r2SCAN+U predicts that Ni5Al2O8 [Immm] (remark: the magnetic order is undecided) has a magnetic moment of 0.1 μ_B/atom.
r2SCAN predicts that ordered In0.75Ga0.25N [Pmn2_1] has an average volume per atom of 14 Å3/atom.
r2SCAN+rVV10 gives La2Se3 (dilanthanum triselenide) [I-42d] an average volume per atom of 28 Å3/atom.
G0W0 with the Bethe-Salpeter equation (from r2SCAN) predicts that Ag2Cd2InV3O12 [Cc] has a lowest zero-momentum exciton energy E_X (G0W0/BSE) of 3.11 eV.